DFT results

compound	symmetry	method	result
Br8Ge2KY	P-1	DFT-HSE06	computed minimum direct band gap 3.80 eV; computed band gap with SOC 3.77 eV
Mg3O2Sc9	P-3m1	DFT-r2SCAN	Bader volume averaged over Sc sites 21.8 Å³; Bader volume averaged over Mg sites 13.9 Å³; Bader volume averaged over O sites 12.9 Å³